DFT results

At the LDA on r2SCAN+rVV10 geometries level, a shorted capacitor of polar (Pca21) Hf0.5Zr0.5O2 (111) between Ru(0001) electrodes (6 cation planes thick, ordered alloy, hcp Ru strained to fit the film, abrupt single-domain model, polarization counted from cubic fluorite, with 1 O removed for each outermost cation at its top interface, polarized away from the top interface) (remark: the same calculation in HSE06 missed its lab check) shows an electron Schottky barrier height with polarization pointing away from the interface of 1.27 eV, an electron injection barrier at the electrode to which the polarization points of 1.64 eV, a hole Schottky barrier height with polarization pointing away from the interface of 2.69 eV and a p-type Schottky barrier with polarisation pointing towards the interface of 2.33 eV.
At the r2SCAN+rVV10 level, the W/o-Hf₀.₅Zr₀.₅O₂/W stack in short circuit ((001)-oriented Pca2_1 film, (110)-oriented metal) (8-cation-layer monodomain ordered-alloy film, abrupt interfaces, body-centered cubic tungsten strained to match, cubic fluorite as the polarization reference) (remark: the same calculation in HSE06 missed its lab check) shows an electron Schottky barrier height with polarization pointing away from the interface of 1.64 eV, an electron injection barrier at the electrode to which the polarization points of 1.91 eV, a hole Schottky barrier height with polarization pointing away from the interface of 2.98 eV and a p-type Schottky barrier with polarisation pointing towards the interface of 2.71 eV.
At the PBEsol with a finer k-mesh on r2SCAN+rVV10 geometries level, a shorted capacitor of wurtzite Al0.67Sc0.33N (0001) between Pt(111) electrodes (8 cation planes thick, ordered alloy with zigzag chains of the rarer cation, fcc Pt strained to fit the film, abrupt single-domain model, with 1/3 H added for each outermost cation at its top interface, polarized away from the top interface) (remark: the same calculation in HSE06 missed its lab check) shows an electron Schottky barrier height with polarization pointing away from the interface of 1.69 eV, an electron injection barrier at the electrode to which the polarization points of 1.84 eV, a hole Schottky barrier height with polarization pointing away from the interface of 1.17 eV and a p-type Schottky barrier with polarisation pointing towards the interface of 1.02 eV.
According to spin-polarized r2SCAN+rVV10 on geometries relaxed without spin, a shorted capacitor of polar (Pca21) Hf0.5Zr0.5O2 (001) between Ti-ended TiN(111) electrodes (8 cation planes thick, ordered alloy, rock-salt TiN strained to fit the film, abrupt single-domain model, polarization counted from cubic fluorite, with 1/2 O removed for each outermost cation at its top interface, polarized toward the top interface) (remark: the same calculation in HSE06 missed its lab check; the film became distorted at an interface) has an electron Schottky barrier height with polarization pointing away from the interface of 0.80 eV, an electron injection barrier at the electrode to which the polarization points of 0.63 eV, a hole Schottky barrier height with polarization pointing away from the interface of 3.79 eV and a p-type Schottky barrier with polarisation pointing towards the interface of 3.96 eV.
At the LDA on r2SCAN+rVV10 geometries level, the Cr(001)/P4mm-PbTiO₃(001)/Cr(001) junction in short circuit (17 cation layers, PbO-terminated, bcc Cr strained to match the film, abrupt interfaces, single domain) (remark: the same calculation in HSE06 missed its lab check; carriers spilled into the film in r2SCAN+rVV10, so barriers and fields reflect a pinned band edge, not the interface) shows an electron Schottky barrier height with polarization pointing away from the interface of -0.15 eV, an electron injection barrier at the electrode to which the polarization points of 0.00 eV, a hole Schottky barrier height with polarization pointing away from the interface of 1.79 eV and a p-type Schottky barrier with polarisation pointing towards the interface of 1.64 eV.
According to HSE06 band edges on the r2SCAN+rVV10 line-up, a short-circuited metal-ferroelectric-metal stack of orthorhombic Pca2_1 HfO₂(001) with SrO-terminated SrVO₃(001) on both sides (8 cation planes thick, cubic perovskite SrVO3 strained to fit the film, abrupt single-domain model, polarization counted from cubic fluorite) (remark: this method missed its lab check; the electrode is strained by up to 7.2%; sensitive to spin) has an electron Schottky barrier height with polarization pointing away from the interface of 2.46 eV, an electron injection barrier at the electrode to which the polarization points of 2.97 eV, a hole Schottky barrier height with polarization pointing away from the interface of 3.74 eV and a p-type Schottky barrier with polarisation pointing towards the interface of 3.23 eV.
According to RPBE on r2SCAN+rVV10 geometries, ferroelectric orthorhombic (Pca2_1) Hf₀.₅Zr₀.₅O₂(111) sandwiched between short-circuited Ir(111) electrodes (8 cation layers thick, ordered alloy, fcc Ir strained to match the film, abrupt interfaces, single domain, polarization relative to cubic fluorite) (remark: the same calculation in HSE06 missed its lab check) has an electron Schottky barrier height with polarization pointing away from the interface of 1.94 eV, an electron injection barrier at the electrode to which the polarization points of 2.07 eV, a hole Schottky barrier height with polarization pointing away from the interface of 2.19 eV and a p-type Schottky barrier with polarisation pointing towards the interface of 2.06 eV.
According to r2SCAN+rVV10, the short-circuited TiB₂/wz-Al₀.₆₇Sc₀.₃₃N/TiB₂ heterostructure (B-terminated electrodes, all layers (0001)-oriented) (8 cation monolayers, alloy ordered with zigzag chains of the minor cation, misfit taken up by straining the AlB₂-type TiB₂, atomically abrupt interfaces, no domain walls) (remark: the same calculation in HSE06 missed its lab check; the electrode is strained by up to 6.8%; an electrode reconstructed) has an electron Schottky barrier height with polarization pointing away from the interface of 1.27 eV, an electron injection barrier at the electrode to which the polarization points of 2.71 eV, a hole Schottky barrier height with polarization pointing away from the interface of 2.24 eV and a p-type Schottky barrier with polarisation pointing towards the interface of 0.79 eV.
According to PBEsol with a finer k-mesh on r2SCAN+rVV10 geometries, FE Hf₀.₅Zr₀.₅O₂(111) (Pca2_1) between Si-terminated CoSi₂(111) plates with no voltage across them (t = 6 cation layers, ordered alloy, fluorite CoSi₂ strain-matched to the film, abrupt monodomain model, P = 0 for cubic fluorite) (remark: the same calculation in HSE06 missed its lab check) has an electron Schottky barrier height with polarization pointing away from the interface of 1.22 eV, an electron injection barrier at the electrode to which the polarization points of 1.28 eV, a hole Schottky barrier height with polarization pointing away from the interface of 2.83 eV and a p-type Schottky barrier with polarisation pointing towards the interface of 2.77 eV.
At the PBEsol with a finer k-mesh on r2SCAN+rVV10 geometries level, the Pt(001)/P4mm-PbTiO₃(001)/Pt(001) junction in short circuit (17 cation planes thick, ending in TiO2, fcc Pt strained to fit the film, abrupt single-domain model, with Sn in place of all the outermost cations at its top interface, polarized away from the top interface) (remark: the same calculation in HSE06 missed its lab check) shows an electron Schottky barrier height with polarization pointing away from the interface of 0.66 eV, an electron injection barrier at the electrode to which the polarization points of 0.34 eV, a hole Schottky barrier height with polarization pointing away from the interface of 1.04 eV and a p-type Schottky barrier with polarisation pointing towards the interface of 1.36 eV.
At the PBEsol on r2SCAN+rVV10 geometries level, a shorted capacitor of polar (Pca21) ZrO2 (001) between V(110) electrodes (8 cation planes thick, bcc V strained to fit the film, abrupt single-domain model, polarization counted from cubic fluorite) (remark: the same calculation in HSE06 missed its lab check; a band edge is near the Fermi level in r2SCAN+rVV10, so carriers may spill into the film) shows an electron Schottky barrier height with polarization pointing away from the interface of 0.72 eV, an electron injection barrier at the electrode to which the polarization points of 0.23 eV, a hole Schottky barrier height with polarization pointing away from the interface of 3.13 eV and a p-type Schottky barrier with polarisation pointing towards the interface of 3.62 eV.
At the r2SCAN+rVV10 level, a shorted capacitor of tetragonal (P4mm) PbTiO3 (001) between SrO-ended SrRuO3(001) electrodes (17 cation planes thick, ending in TiO2, at -1% biaxial strain, cubic perovskite SrRuO3 strained to fit the film, abrupt single-domain model) (remark: the same calculation in HSE06 missed its lab check; sensitive to spin; carriers spilled into the film in r2SCAN+rVV10, so barriers and fields reflect a pinned band edge, not the interface) shows an electron Schottky barrier height with polarization pointing away from the interface of 1.57 eV, an electron injection barrier at the electrode to which the polarization points of -0.24 eV, a hole Schottky barrier height with polarization pointing away from the interface of 0.35 eV and a p-type Schottky barrier with polarisation pointing towards the interface of 2.16 eV.
At the PBEsol with a finer k-mesh on r2SCAN+rVV10 geometries level, a short-circuited LaNiO₃/KNbO₃/LaNiO₃ (001) capacitor with a tetragonal P4mm film and LaO-terminated electrodes (monodomain ferroelectric of 17 cation planes with NbO₂ terminations, cubic-perovskite-type LaNiO₃ epitaxially strained to it, atomically sharp interfaces) (remark: the same calculation in HSE06 missed its lab check; sensitive to the k-mesh; carriers spilled into the film in r2SCAN+rVV10, so barriers and fields reflect a pinned band edge, not the interface; rough, as the potential in the film isn't linear) shows an electron Schottky barrier height with polarization pointing away from the interface of -0.24 eV, an electron injection barrier at the electrode to which the polarization points of -0.37 eV, a hole Schottky barrier height with polarization pointing away from the interface of 1.78 eV and a p-type Schottky barrier with polarisation pointing towards the interface of 1.90 eV.
According to r2SCAN+rVV10, the Mo/o-Hf₀.₅Zr₀.₅O₂/Mo stack in short circuit ((001)-oriented Pca2_1 film, (110)-oriented metal) (8-cation-layer monodomain film, cation-ordered, sharp interfaces, bcc Mo electrodes strained to the film lattice, 1/2 excess N per terminal cation at the top interface, P referenced to cubic fluorite and directed toward the top electrode) (remark: the same calculation in HSE06 missed its lab check) has an electron Schottky barrier height with polarization pointing away from the interface of 1.65 eV, an electron injection barrier at the electrode to which the polarization points of 1.59 eV, a hole Schottky barrier height with polarization pointing away from the interface of 2.97 eV and a p-type Schottky barrier with polarisation pointing towards the interface of 3.03 eV.
According to PBEsol on r2SCAN+rVV10 geometries, a wurtzite Al₀.₆₇Sc₀.₃₃N(0001) film sandwiched between two Ir(111) electrodes under short-circuit boundary conditions (single-domain film of 8 cation layers, minority cations ordered in zigzag chains, sharp interfaces, fcc Ir electrodes strained to the film lattice) (remark: the same calculation in HSE06 missed its lab check) has an electron Schottky barrier height with polarization pointing away from the interface of 1.27 eV, an electron injection barrier at the electrode to which the polarization points of 1.69 eV, a hole Schottky barrier height with polarization pointing away from the interface of 1.57 eV and a p-type Schottky barrier with polarisation pointing towards the interface of 1.15 eV.
At the PBEsol in Quantum ESPRESSO on r2SCAN+rVV10 geometries level, a short-circuited ZrN(111)/Al₀.₆₇Sc₀.₃₃N(0001)/ZrN(111) capacitor with a wurtzite film and N-terminated electrodes (thickness = 8 cation planes, lower-concentration cation in ordered zigzag chains, misfit strain applied to the rock-salt ZrN electrodes, abrupt interfaces and a single domain assumed) (remark: the same calculation in HSE06 missed its lab check; an electrode reconstructed) shows an electron Schottky barrier height with polarization pointing away from the interface of 1.77 eV, an electron injection barrier at the electrode to which the polarization points of 1.08 eV, a hole Schottky barrier height with polarization pointing away from the interface of 0.88 eV and a p-type Schottky barrier with polarisation pointing towards the interface of 1.58 eV.
At the HSE06 band edges on the r2SCAN+rVV10 line-up level, a shorted capacitor of wurtzite Al0.67Sc0.33N (0001) on Ti-ended TiN(111) and under Al(111) (8 cation planes thick, ordered alloy with zigzag chains of the rarer cation, rock-salt TiN and fcc Al strained to fit the film, abrupt single-domain model, polarized away from the top interface) (remark: this method missed its lab check; the bottom electrode is strained by up to 5.6%; an electrode reconstructed) shows an electron Schottky barrier height with polarization pointing away from the interface of 1.48 eV, an electron injection barrier at the electrode to which the polarization points of 2.16 eV, a hole Schottky barrier height with polarization pointing away from the interface of 2.89 eV and a p-type Schottky barrier with polarisation pointing towards the interface of 2.20 eV.
According to r2SCAN+rVV10, a CoAl(001)/PbTiO₃(001)/CoAl(001) capacitor (P4mm film, Co-terminated electrodes) under short-circuit boundary conditions (monodomain ferroelectric of 17 cation planes with TiO₂ terminations, CsCl-type CoAl epitaxially strained to it, atomically sharp interfaces) (remark: the same calculation in HSE06 missed its lab check; carriers spilled into the film in r2SCAN+rVV10, so barriers and fields reflect a pinned band edge, not the interface) has an electron Schottky barrier height with polarization pointing away from the interface of 0.91 eV, an electron injection barrier at the electrode to which the polarization points of -0.31 eV, a hole Schottky barrier height with polarization pointing away from the interface of 1.08 eV and a p-type Schottky barrier with polarisation pointing towards the interface of 2.31 eV.
At the PBEsol on r2SCAN+rVV10 geometries level, a wurtzite Al₀.₆₇Sc₀.₃₃N(0001) film sandwiched between two Al(111) electrodes under short-circuit boundary conditions (8 cation planes thick, ordered alloy with zigzag chains of the rarer cation, fcc Al strained to fit the film, abrupt single-domain model, with 1 N added for each outermost cation at its top interface, polarized toward the top interface) (remark: the same calculation in HSE06 missed its lab check; an electrode reconstructed; a band edge is near the Fermi level in r2SCAN+rVV10, so carriers may spill into the film) shows an electron Schottky barrier height with polarization pointing away from the interface of 0.51 eV, an electron injection barrier at the electrode to which the polarization points of -0.11 eV, a hole Schottky barrier height with polarization pointing away from the interface of 2.17 eV and a p-type Schottky barrier with polarisation pointing towards the interface of 2.79 eV.
According to RPBE on r2SCAN+rVV10 geometries, a RhAl(001)/KNbO₃(001)/RhAl(001) capacitor (P4mm film, Rh-terminated electrodes) under short-circuit boundary conditions (monodomain ferroelectric of 17 cation planes with KO terminations, CsCl-type RhAl epitaxially strained to it, atomically sharp interfaces) (remark: the same calculation in HSE06 missed its lab check; the electrode is strained by up to 5.6%; carriers spilled into the film in r2SCAN+rVV10, so barriers and fields reflect a pinned band edge, not the interface) has an electron Schottky barrier height with polarization pointing away from the interface of 0.74 eV, an electron injection barrier at the electrode to which the polarization points of -0.07 eV, a hole Schottky barrier height with polarization pointing away from the interface of 0.89 eV and a p-type Schottky barrier with polarisation pointing towards the interface of 1.71 eV.
According to spin-polarized r2SCAN+rVV10 on geometries relaxed without spin, a shorted capacitor of wurtzite Al0.67Sc0.33N (0001) between Al-ended IrAl(001) electrodes (8 cation planes thick, ordered alloy with zigzag chains of the rarer cation, CsCl-type IrAl strained to fit the film, abrupt single-domain model) (remark: the same calculation in HSE06 missed its lab check; the electrode is strained by up to 5.7%) has an electron Schottky barrier height with polarization pointing away from the interface of 0.31 eV, an electron injection barrier at the electrode to which the polarization points of 1.60 eV, a hole Schottky barrier height with polarization pointing away from the interface of 3.12 eV and a p-type Schottky barrier with polarisation pointing towards the interface of 1.84 eV.
According to HSE06 band edges on the r2SCAN+rVV10 line-up, a wurtzite Zn₀.₆₇Mg₀.₃₃O(0001) film sandwiched between two Al(111) electrodes under short-circuit boundary conditions (8 cation planes thick, ordered alloy with zigzag chains of the rarer cation, fcc Al strained to fit the film, single domain) (remark: this method missed its lab check; an electrode reconstructed; an interface reacted; carriers spilled into the film in r2SCAN+rVV10, so barriers and fields reflect a pinned band edge, not the interface) has an electron Schottky barrier height with polarization pointing away from the interface of 0.09 eV, an electron injection barrier at the electrode to which the polarization points of 0.08 eV, a hole Schottky barrier height with polarization pointing away from the interface of 3.35 eV and a p-type Schottky barrier with polarisation pointing towards the interface of 3.36 eV.